DFT results

Calculations on Ta in Im-3m with RPBE yield a density of states within about 0.2 eV of the Fermi level of 1.288 states/eV per atom and a mean Fermi velocity of 6.140 10⁵ m/s. With LDA, we obtain for Ta2NbVO10 in Pm (remark: doubtful: it includes the strain energy of another functional's geometry) a formation energy of -2.95 eV per atom. Calculations on Zn substituting for Al (site 2 of 3) in Ga2Al3P4As in Cm (1 in 9) with PBEsol yield a lattice constant a of 6.737 Å, a lattice constant b of 3.892 Å, a lattice constant c of 15.96 Å, a mean distance from the doped site to its 4 nearest neighbours of 2.352 Å and a change in volume per atom of -0.404 %. Calculations on the (010) surface of MgSn2O3 in P21/m (8.0 Å film) with LAK (remark: doubtful: it includes the strain energy of another functional's geometry) yield a surface energy of 0.61 J/m². Calculations on Ga₄Sb₃As in P-43m with CHGNet 0.3.0 (machine-learned potential) yield a volume of 28.3 Å³ per atom. With PBE, we obtain for the (100) surface of orthorhombic PdSe2 in Pbca (12.6 Å film) a mean distance to the nearest neighbour of 2.481 Å, a distance between the film's outermost nuclei of 11.02 Å and a shortest distance between two atoms of 2.407 Å. Calculations on indium at the yttrium position (In(Y)) in Y₃SiN₄Br in P-43m (on 1 of 12 sublattice sites) with PBE yield a substitution energy of 3.91 eV. With PBE0@PBE, we obtain for a neutral O vacancy in HfO2 in P-3m1 (27-atom cell) a theoretical widest gap near the Fermi level of 3.640 eV and a theoretical gap between filled and empty levels of 2.465 eV. In experiments on undoped HfO2 (amorphous), the band gap is 5.7 eV (electron energy loss spectroscopy). With PBEsol, we obtain for a (110) film of RuIr (around 8 Å thick, {100} surface in the parent cubic setting, substitutional Ni on the outermost Ir sites) a density of states within about 0.2 eV of the Fermi level of 1.438 states/eV per atom. With PBEsol, we obtain for Ga substituting for Si in ZrCuSiAs in P4/nmm (25% Ga) a lattice constant a of 3.656 Å, a lattice constant c of 9.477 Å, a mean distance from the doped site to its 8 nearest neighbours of 2.718 Å and a change in volume per atom of 0.536 %. Calculations on the (010) surface of MgV₂O₆ (magnesium metavanadate) in C2/m (3.5 Å thick film) with r²SCAN yield a surface energy of 0.44 J/m². Calculations on Mg₃ZnSe₄ in Pm-3m with PBE yield a formation energy of -1.02 eV per atom.